compound; space group; functional; bulk modulus [GPa]; expt.
CoMo4W3; Im-3m, cubic; DFT-r2SCAN; 276; -
MoMn2O4; Fd-3m, cubic; r2SCAN+U; 158; -
Zn3Fe2Al4Te12; Cm; r2SCAN+rVV10; 31; -
NiS; P63/mmc, hexagonal; DFT-r2SCAN; 111; NiS (NiAs type, P63/mmc): bulk modulus = 156 GPa (isothermal, powder XRD)